Computed values

Ga1 Ge1 Zr2 (#11) | r2SCAN | density of states at the Fermi level 0.38 per eV per atom